First-principles data

compound & symmetry & case & functional & result \\
\hline
MoRb2Cs2O5 & No. 5 & - & DFT (r2SCAN) & volume 21.8 Å3/atom \\
Y2PdIn & Fm-3m & - & DFT (r2SCAN) & volume 24.2 Å3/atom \\
CaNbO4H & No. 4 & - & DFT (PBEsol) & E_f -2.57 eV per atom \\
LiHCl2 & No. 31 & - & DFT (r2SCAN) & net magnetization 0.00 μB/atom \\
MoSc6O12 & No. 148 & temperature: 300 & Boltzmann equation in PET-MAD, on a structure that the potential relaxed and DFT didn't & wave-like tunneling fraction of κL at 300 K from the Boltzmann transport equation with a machine learning potential 23 %; relative contribution of four-phonon processes to the scattering of heat-carrying modes at 300 K, from the Boltzmann transport equation with a machine-learned potential 9 %; thermal-conductivity-weighted median phonon mean free path at 300 K from the BTE with a machine-learning interatomic potential 16.9 nm \\
germanium arsenide & No. 194 & - & r2SCAN+rVV10 & E_f -0.04 eV per atom \\
MoZrSi & No. 189 & - & DFT (r2SCAN) & maximum local magnetic moment 0.44 Bohr magnetons; magnetic polarization J 0.15 T; absolute spin polarisation at the Fermi level 37 %; energy by which FM order is favored over the best competing order 9 meV per magnetic atom \\
beta-NaFeO2-type cadmium germanium nitride & - & - & DFT (r2SCAN) & static k value 11.4 \\